Simulation summary

Compound & Space group & Case & Theory & Remark & Result \\
\hline
amorphous SiO2 with 4.1 OH per 100 Å² of surface & - & reaction PH2(tBu) → C4H10P* + H* (by P-H scission, with the H going to the surface's O, opening one of the surface's Si-O bonds; PH2(tBu) = (tert-butyl)phosphine), 1.45 nm² cell, gas at 10 Pa & transition-state theory on optB88-vdW//r²SCAN+rVV10 & r2SCAN+rVV10 missed its lab check on sticking probabilities; a lower path may exist; one patch of a glass that a learned potential made; the product can fall back, so it assumes a further step that takes 1 s; the slab has a lower form; with estimated vibrations & log10 of the net rate per site in s⁻¹ at 150 °C, for this reaction in the absence of competing ones -20.3; log10 of the net rate per site in s⁻¹ at 250 °C, for this reaction in the absence of competing ones -18.7; log10 of the net rate per site in s⁻¹ at 350 °C, for this reaction in the absence of competing ones -18.0; log10 of the net rate per site in s⁻¹ at 450 °C, for this reaction in the absence of competing ones -17.5 \\
Cu & Fm-3m & under a constant hydrostatic pressure of 4 GPa, in shear on (111) along [11-2], other stresses relaxed, stress and strain counted from the hydrostatic state & r²SCAN & - & lowest vibrational frequency of a small supercell strained 10.5% in shear (rigid translations removed, imaginary shown as negative) 2.37 THz \\
InGaZnO4 & P2/m & Zn_{Ga}-Zn_{Ga}, Ga and Zn ordered in rows, charge +1, spin 3/2, about Cs symmetry, nucleus: Zn with 4 O at 1.95 to 2.00 Å, part of the defect, 2.52 Å from the atom with the most spin & HSE06 & the isotropic part lacks core polarization & ⁶⁷Zn Fermi contact parameter a -7.80 MHz; axial component (A∥ − A_iso)/2 of the ⁶⁷Zn hyperfine tensor 0.64 MHz \\
rearranged bare (010)-oriented beta-Ga2O3 surface that has adsorbed 10.2 × 10¹⁴ HCl molecules/cm² & - & 1.37 nm² cell & r²SCAN+rVV10 & a rebuilt layer, which a real surface needn't reach & avg. Bader partial charge, added Cl on 1 Ga -0.60 e; mean Cl-Ga bond length for added chlorine bonded to 1 Ga 2.191 angstrom \\
a-In-Zn-O (cation ratio In:Zn = 5:1) & - & O atom (bonded to 3 In and 1 Zn at 2.04 to 2.13 Å), defect-free, quenched sample 1 & r²SCAN & such values missed their lab check; a learned potential made the glass & ¹⁷O quadrupolar coupling constant C_Q -3.00 MHz; asymmetry parameter η of the electric field gradient tensor 0.60 \\
bare Ag(111) surface & - & ordered monolayer of the carboxylic acid C5H10O2 (R-COOH → RCOO* + ½ H2, R = butyl), 4.63 molecules per nm², 1 per cell & optB88-vdW on rev-vdW-DF2 geometries & this kind of calculation missed its lab check; such changes were mostly too negative; noisy by about 0.05 eV & work function change upon coating -0.48 eV \\
Ru(0001), with a quarter layer of O in hcp hollows (2×2) & - & surface Ru atom (bonded to 9 Ru, and to O of the adsorbate; 1.2 Å below the adsorbate-free surface's top heavy atom) beside reacted SOCl2 (split into OS (on Ru) and 2 × Cl (on Ru)), coverage 0.99 per nm² & r²SCAN+rVV10 & other products may be lower & lower end of the Ru–Ru bond-length range 2.57 angstrom; largest bonded Ru–Ru distance 2.72 angstrom; length of the Ru-O bond to the adsorbed species 2.08 angstrom \\
wurtzite AlN co-doped with Mg (8.33% of cation sites) and Ti (8.33% of cation sites) & - & (0001) film at +3% biaxial strain, one quasi-random Al40Mg4Ti4N48 cell, single domain & PBEsol & the same calculation in r2SCAN+rVV10 missed its lab check & clamped-film piezoelectric coefficient d33,f along the film normal 15.10 pm/V \\
amorphous In-Ga-Zn oxide (In:Ga:Zn = 5:1:6) & - & Zn atom (neighbours O at 1.90, 2.01, 2.02 and 2.05 Å; H at 1.71 Å; nearest metal Zn at 2.88 Å; 1.71 Å from the defect) at an O vacancy holding two H (charge +1; as two H on metals; the missing O was bonded to 2 In and 1 Ga; nearest metals Ga at 1.7 Å, In at 2.1 Å, Zn at 3.1 Å, In at 3.3 Å and Zn at 3.3 Å) & LAK on r²SCAN geometries & a learned potential made the glass; the structure isn't a minimum in HSE06; this form is never the stable one in HSE06 & s-orbital spin population in the atom's PAW sphere -0.016 electrons; spin-up minus spin-down p occupancy of the atom's PAW sphere 0.002 electrons; d spin density integrated over the atom's PAW sphere 0.102 electrons \\
reaction Ta(N(CH3)2)2N* → Ta(N(CH3)2)N* + N(CH3)2* on N-terminated ε-TaN(10-11) & - & - & harmonic transition-state theory on r²SCAN+rVV10//rev-vdW-DF2 & the same calculation in rev-vdW-DF2 missed its lab check on barriers & log₁₀ of the forward rate constant k_f (s⁻¹) at 200 °C 1.2; log₁₀ of the forward rate constant k_f (s⁻¹) at 300 °C 3.3; log₁₀ of the forward rate constant k_f (s⁻¹) at 400 °C 4.7; log10 of the site-normalized backward rate constant in s⁻¹ at unit coverages, 300 °C 6.2 \\
Sc5Sn3 & P6_3/mcm & r2SCAN structure & PBEsol & - & Sharvin conductance per unit area through the (0001) plane 0.223 ×10¹⁵ S/m²; Sharvin conductance per unit area through the (10-10) plane 0.193 ×10¹⁵ S/m²; Sharvin conductance per unit area through the (11-20) plane 0.192 ×10¹⁵ S/m²; Sharvin conductance per unit area through the (10-11) plane 0.214 ×10¹⁵ S/m² \\
wurtzite ZnO & - & vanadium replacing zinc, charge +3, no free-carrier scattering, 1e20 defects/cm³, averaged over directions & HSE06 (partly with r²SCAN force constants) + T-matrix and Boltzmann transport & the same calculation in r2SCAN missed its lab check on dopants that give free carriers; the defect's scattering is probably a little low & κ_L (300 K, defect IFC perturbation only) 27.6 W/m·K \\
monoclinic HfO2 & P21/c & interstitial B, net spin 0 μB at charge +1 and 1 μB at charge 0 & HSE06 + one-dimensional multiphonon theory & one charge is never the lowest (negative U); from an extrapolated curve; near or past the s-wave limit, so it only shows fast capture; such values missed their lab check badly, and real capture can be far faster & direct multiphonon-emission cross section for conduction-band electron capture at 300 K, q = +1 6.2e-13 cm²; direct multiphonon-emission cross section for conduction-band electron capture at 150 K, q = +1 1.3e-12 cm²; direct multiphonon-emission cross section for conduction-band electron capture at 450 K, q = +1 4e-13 cm²; nonradiative electron capture coefficient at 300 K, direct multiphonon emission, for a center initially in charge state +1 5.8e-06 cm³/s; activation energy of the electron capture cross-section near 300 K, charge state +1 -0.03 eV \\
reaction Mo(CH2CHCH2)Cp(CO)2* → Mo(cyclo[CCHCHCHCH])(CH2CHCH2)(CO)2* + H* on Mo(110) precovered with 11.4 H per nm² & - & 1.75 nm² cell & harmonic transition-state theory on RPBE//rev-vdW-DF2 & may be too fast, as any rise to the separated fragments isn't counted & log10 of the reactive uptake coefficient at 300 °C, excluding site blocking by the layer -21.3 \\
Ni/Si-terminated NiSi(111) with N in a subsurface interstitial position & - & axes b < a < c, the most weakly bound atom of an adsorbed layer of 5.2 N atoms/nm² (4 per cell), with the others left on the surface, most stable site 2.15 to 4.3 Å deep & r²SCAN+rVV10 on rescaled rev-vdW-DF2 geometries & the same calculation in rev-vdW-DF2 missed its lab check on pure metals; the layer reconstructs the surface, and other reconstructions may be lower & E − E(N on surface) 2.37 eV \\
clean W(110) surface & - & Hf atom (bonded to 4 F, and to W of the surface) of intact adsorbed HfF4, coverage 0.88 per nm² & PBEsol ΔSCF on r²SCAN+rVV10 geometries & its lab check passed, but had no case like this; its calibration, in a metal, may not carry over; less sure for a transition metal in a compound & Hf 4f7/2 core-electron binding energy (CEBE) from E_F on a scale anchored to one measured line 15.52 eV \\